{"compound": "double perovskite Cs2NaYBr6", "system": "electrons", "method": "HSE06 + spin-orbit coupling", "S at carrier concentration 1e+18 cm⁻³ and T = 900 K [μV/K]": -783, "S at carrier concentration 1e+19 cm⁻³ and T = 900 K [μV/K]": -585, "S at carrier concentration 1e+20 cm⁻³ and T = 900 K [μV/K]": -387, "S at carrier concentration 1e+21 cm⁻³ and T = 900 K [μV/K]": -192}
{"compound": "DyCuPb", "space_group": "P63mc", "system": "holes", "method": "r2SCAN + spin-orbit coupling", "remark": "The undoped crystal's own electrons and holes change the coefficient by 10 μV/K or more up to 10²⁰ per cm³ at 300 K, up to 10²⁰ at 600 K and up to 10²¹ at 900 K, and the second set's often at heavier doping and lower temperature too. Those values, of which some even have their sign reversed, hang on the overlap, and on giving electrons and holes the same relaxation time. r2SCAN can close a real gap. In the DFT code and without spin-orbit coupling, HSE06 gives these bands no gap", "S at carrier concentration 1e+18 cm⁻³ and T = 900 K [μV/K]": -34, "S at carrier concentration 1e+19 cm⁻³ and T = 900 K [μV/K]": -34, "S at carrier concentration 1e+20 cm⁻³ and T = 900 K [μV/K]": -32, "S at carrier concentration 1e+21 cm⁻³ and T = 900 K [μV/K]": 13}